Task: estimate the DFT-HSE06 result for Zr on Ga's site next to a vacancy of O in beta-Ga2O3 in C2/m (on the Ga site with 6 O neighbours at a mean 2.00 Å and the O site with 3 Ga neighbours at a mean 1.87 Å, net spin 0 μB at charge +1 and 1 μB at charge 0) (remark: the pair isn't bound at some charges; the host also self-traps holes; such values missed their lab check).
Answer: emission width at 0 K (hole capture at charge 0) 0.48 eV

Q: What does DFT-HSE06 give for a carbon self-interstitial neighboring magnesium at the silicon position in 4H-carborundum in P63mc (at the k site of Si, total magnetic moment 1 μ_B for q = -1 and 0 μ_B for q = -2) (remark: such values missed their lab check)?
A: The emission width at 0 K (hole capture at charge -2) is 0.46 eV.

Task: estimate the DD-r²SCAN result for C on O's site in hexagonal La2O3 in P-3m1 (net spin 1 μB at charge -1 and 0 μB at charge -2) (remark: the host also self-traps holes; such values missed their lab check).
Answer: emission width at 0 K (hole capture at charge -2) 0.42 eV

Task: estimate the DFT-r2SCAN result for an oxygen vacancy in θ-aluminium oxide (on O bonded to 3 Al at 1.83 Å on average, magnetization 1 μB per cell at charge +1 and 0 μB per cell at charge 0, not the lowest-energy form at charge 0) (remark: one charge is never the lowest (negative U); such values missed their lab check).
Answer: emission width at 0 K (electron capture at charge +1) 0.69 eV and emission width at 0 K (hole capture at charge 0) 0.73 eV

Task: estimate the DD-r²SCAN result for carbon at the silicon position neighboring carbon at the silicon position in beta-trisilicon tetranitride (total spin moment of 1 μB in the +1 charge state and 0 μB in the 0 charge state, with a metastable structure in the +1 charge state) (remark: the pair isn't bound at some charges; such values missed their lab check).
Answer: emission width at 0 K (electron capture at charge +1) 0.66 eV

Q: What does DFT-r2SCAN give for Ge on Si's site next to Se on Si's site in diamond cubic Si in Fd-3m (net spin 1 μB at charge +1 and 0 μB at charge 0) (remark: such values missed their lab check)?
A: The emission width at 0 K (electron capture at charge +1) is 0.05 eV and the emission width at 0 K (hole capture at charge 0) is 0.05 eV.

Task: estimate the DD-r²SCAN result for carbon at the oxygen position in o-hafnium dioxide in Pca21 (on O bonded to 4 Hf at 2.18 Å on average, magnetization 0 μB per cell at charge +6 and 1 μB per cell at charge +5, not the lowest-energy form at charge +5) (remark: it has rearranged away from the named sites; one charge is never the lowest (negative U); an unsure charge correction; a lower structure may be missing; such values missed their lab check).
Answer: emission width at 0 K (electron capture at charge +6) 0.46 eV and emission width at 0 K (hole capture at charge +5) 0.55 eV

Q: What does HISS give for strontium at the aluminum position in wurtzite aluminium nitride (net spin moment: 1 μB for charge 0, 0 μB for charge -1) (remark: such values missed their lab check)?
A: The emission width at 0 K (electron capture at charge 0) is 0.53 eV and the emission width at 0 K (hole capture at charge -1) is 0.52 eV.

Task: estimate the DFT-HSE06 result for Au on C's site in C in Fd-3m (net spin 3 μB at charge 0 and 2 μB at charge -1) (remark: such values missed their lab check).
Answer: emission width at 0 K (electron capture at charge 0) 0.15 eV and emission width at 0 K (hole capture at charge -1) 0.19 eV

Q: What does DD-r²SCAN give for germanium at the yttrium position in cubic yttrium(III) oxide (6-coordinate Y site, mean Y–O bond length 2.28 Å, spin-only moments 1 μB (charge 0) and 0 μB (charge -1)) (remark: one charge is never the lowest (negative U); one vibration describes it poorly; the host also self-traps holes; such values missed their lab check)?
A: The emission width at 0 K (hole capture at charge -1) is 0.37 eV.

Task: estimate the DFT-HSE06 result for a carbon interstitial in baddeleyite (zirconium oxide) (total spin moment of 0 μB in the +4 charge state and 1 μB in the +3 charge state, with a metastable structure in the +3 charge state) (remark: one charge is never the lowest (negative U); the host also self-traps holes; such values missed their lab check).
Answer: emission width at 0 K (hole capture at charge +3) 0.78 eV

Task: estimate the DFT-r2SCAN result for Ag on Ga's site in zinc-blende GaAs in F-43m (net spin 2 μB at charge 0 and 1 μB at charge -1) (remark: such values missed their lab check).
Answer: emission width at 0 K (hole capture at charge -1) 0.08 eV